Computed values

formula, symmetry, method, remark, energy of mixing from Zr6MnZn5 and Hf6MnZn5 in the Immm structure [meV/atom]
Hf4Zr2MnZn5, Cm, HSE06, doubtful: it includes the strain energy of another functional's geometry, 0.321
Hf5ZrMnZn5, Imm2, r2SCAN+rVV10, doubtful: it includes the strain energy of another functional's geometry, 2.863